Computed values

Q: What does harmonic transition-state theory on RPBE//rev-vdW-DF2 give for the decomposition of *HCOOH to *HCO and *OH on (CH3)3CN-modified Mo(110) ((CH3)3CN coverage 2.9 nm⁻²) (slab area 1.75 × 10⁻¹⁴ cm² per cell) (remark: the reactant is unbound in this method, so this means little)?
A: The log10 of the forward rate constant in s⁻¹ at 200 °C is 9.6, the log10 of the forward rate constant in s⁻¹ at 300 °C is 10.2 and the log10 of the forward rate constant in s⁻¹ at 400 °C is 10.7.

Q: What does harmonic transition-state theory on RPBE//rev-vdW-DF2 give for the reaction Ru(EtCp)(dmpd)* → Ru(dmpd)* + (EtCp)* on Ru(10-15) precovered with 11.8 H per nm² (1.69 nm² cell, dmpd: 2,4-dimethylpentadienyl) (remark: the barrier may be far too high, as the path may not begin at the reactant's lowest pose; DFT didn't follow the whole path; may be too fast, as any rise to the separated fragments isn't counted; the reactant is unbound in this method, so this means little)?
A: The log10 of the forward rate constant in s⁻¹ at 200 °C is -5.7, the log10 of the forward rate constant in s⁻¹ at 300 °C is -2.4 and the log10 of the forward rate constant in s⁻¹ at 400 °C is 0.0.

Q: What does harmonic transition-state theory on optB88-vdW//rev-vdW-DF2 give for the reaction Rh(acac)(cod)* → Rh(cod)* + acac* on Rh(211) precovered with 5.6 CH3 per nm² (1.78 nm² cell, acac: acetylacetonate, cod: 1,5-cyclooctadiene) (remark: the same calculation in rev-vdW-DF2 missed its lab check on clean surfaces' barriers; the barrier may be too high, as the path starts above the reactants' lowest state; DFT didn't follow the whole path; may be too fast, as any rise to the separated fragments isn't counted)?
A: The log10 of the forward rate constant in s⁻¹ at 200 °C is 11.1, the log10 of the forward rate constant in s⁻¹ at 300 °C is 11.5, the log10 of the forward rate constant in s⁻¹ at 400 °C is 11.9 and the log10 of the reactive sticking coefficient at 300 °C, neglecting site blocking by the layer is 0.0.

Task: estimate the harmonic transition-state theory on rev-vdW-DF2 result for the reaction H2O2* → OOH* + H* on Ir(111) precovered with 1.9 (MeCp) per nm² (1.61 nm² cell) (remark: this method missed its lab check on clean surfaces' barriers).
Answer: log10 of the forward rate constant in s⁻¹ at 200 °C 9.9, log10 of the forward rate constant in s⁻¹ at 300 °C 10.4 and log10 of the forward rate constant in s⁻¹ at 400 °C 10.7